Computed values

crystal  case  theory  remark  transition level above valence band of β-Ga2O3 (+2/+1) [eV]  transition level above valence band of β-Ga2O3 (+1/0) [eV]
an O vacancy near the interface of amorphous SiO2 on β-Ga2O3(-201)  1.0 Å into the β-Ga2O3 from interface 1  r2SCAN  one site in one model; a metastable level in HSE06; the same calculation in HSE06 missed its lab check  1.68  1.40